DFT results

Zn5Te2SSe2 [P1] | HSE06 (remark: doubtful: it includes the strain energy of another functional's geometry) | mixing energy relative to Zn₅S₃Se₂ and Zn₅Te₃Se₂ in the C2 structure: 13.48 meV/atom